wurtzite AlN (P63mc), Au on Al's site, charge 0, spin 1, about C1 symmetry, nucleus: Al with 4 N at 1.87 to 1.90 Å, 3.14 Å from the atom with the most spin by DD-PBE0 on HSE06 geometries (remark: the isotropic part lacks core polarization) → isotropic ²⁷Al HFCC -6.15 MHz, b(²⁷Al) = (A∥ − A_iso)/2 0.31 MHz
corundum (Al₂O₃), Ir substitutional on Al, charge -1, spin 1/2, about C1 symmetry, nucleus: Al with 6 O at 1.82 to 2.03 Å, 2.75 Å from the atom with the most spin by DD-PBE0 on HSE06 geometries (remark: the isotropic part lacks core polarization) → isotropic ²⁷Al HFCC -6.10 MHz, b(²⁷Al) = (A∥ − A_iso)/2 0.72 MHz